Simulation summary

compound & symmetry & system & functional & remark & result \\
\hline
VS₃ & P1̄ & - & r2SCAN+rVV10 & - & largest on-site spin moment 1.121 μ_B \\
Cs4IrS4 & C2/m & +1.5% uniaxial strain along [100] & r2SCAN+D3(BJ) & not the ground state & largest on-site spin moment 1.370 μ_B; energy difference ΔE with respect to the unstrained lattice 0.344 meV per atom; σ (uniaxial, tension positive) 0.216 GPa \\
C14H24N2NiO15P4 & C2/c & at 4 GPa & LDA+U & - & largest on-site spin moment 1.711 μ_B \\
Mn₂CaO₅ & Pmmn & - & r2SCAN & not the ground state & largest on-site spin moment 2.744 μ_B \\
LaSm3N4 & Pm-3m & -3.6% uniaxial strain along [110] & HISS & - & largest on-site spin moment 4.947 μ_B \\
SnIrMnZr & F4̄3m & cell parameters taken from TiMnIrSn & PBEsol & - & largest on-site spin moment 0.000 μ_B \\
VAlO₃ & C2/m & collinear up-up-down state & HSE06 & - & largest on-site spin moment 1.818 μ_B \\
Cd2CrAl3O8 & R-3m & on the lattice of Zn2CrAl3O8 & PBEsol & - & largest on-site spin moment 2.769 μ_B \\
MnAsS₄ & C2/m & collinear up-up-down state & LDA & - & largest on-site spin moment 2.163 μ_B; energy relative to the solution from a ferromagnetic initial guess 46.27 meV per Mn atom \\
AlFeRu₂ & Fm3̄m & parallel spins & PBEsol & - & largest on-site spin moment 2.654 μ_B; N(E) within ~0.4 eV of E_F 0.765 states/eV per atom; electron spin polarization in an energy window around E_F 38.69 % \\
PtU & Cmcm & - & PBEsol+SOC & doubtful: a label or description may not fit the structure that was computed & largest on-site spin moment 0.454 μ_B \\
MnCdSe₂ & Cm & - & PBEsol & - & largest on-site spin moment 4.141 μ_B \\
AgPrO₃ & R3̄c & - & SOGGA & doubtful: the run may have ended in a false, metastable or unconverged electronic or spin state & largest on-site spin moment 0.000 μ_B \\
AlMnLa₃S₇ & P6₃ & ferromagnetic order & TM & - & largest on-site spin moment 4.253 μ_B \\
CoMg₅S₆ & C2/m & - & HSE06 & - & largest on-site spin moment 2.617 μ_B \\
NiY₂O₄ & I4/mmm & - & HSE06 & - & largest on-site spin moment 1.630 μ_B \\